Calculations on the recoil ejection of TiO from the surface of initially bare TiN(100), then modified (N replaced by 2 O: 2.8 per nm²) (kick along the outward normal to the group TiO as a whole, which has 3 Ti-N and 2 Ti-O bonds to the surface and whose Ti lies 1.64 Å below the highest atom, 0.71 nm² cell at 0 K, one trajectory after a recoil of 6.981 eV) with r²SCAN molecular dynamics yield a perpendicular kinetic energy E_⊥ of TiO at 152.31 fs of 0.56 eV.